| Compound | Symmetry | Method | Result |
|---|---|---|---|
| Mg3Pd4Bi | R-3m | PBEsol | cell volume per atom 17 A^3/atom |
| TaVCo4(210) | F-43m | r2SCAN | surface energy σ 2.9 J/m² |
| SiNCl | Pca21 | HSE06 | net spin moment 0.0 Bohr magnetons per atom |
| Tl2GeS3 | P-1 | AMSET without the carriers' screening of phonons (r2SCAN's bands fitted to HSE06's, with spin-orbit coupling) | polar optical phonon (POP) fraction of intrinsic hole scattering at 600 K 97 %; best-to-worst-axis S²σ ratio at 600 K from AMSET, at the hole concentration that maximises the best-axis S²σ 7.2; maximum p-type power factor along the best axis at 600 K from AMSET 9.4 μW/(cm K²); p-type conductivity at p = 10¹⁹ cm⁻³ and 600 K (AMSET) 4 S/cm; hole drift mobility μ computed using AMSET at a carrier density of 10¹⁹ cm⁻³ and 600 K 3 cm²/Vs |